Computed values

- Sr2CaMg3 (space group P4/mmm): HSE (remark: doubtful: it includes the strain energy of another functional's geometry) E_form -0.06 eV/atom